Task: estimate the HSE result for Ba2LaNbO6 (R-3) (+1.6% biaxial strain in the (0001) plane, other dimensions held).
Answer: computed lowest direct bandgap 4.608 eV

Q: What does r²SCAN+D3(BJ)-ATM+SOC give for Cd3Se2Te3Zn2 (Imm2)?
A: The computed lowest direct bandgap is 0.856 eV.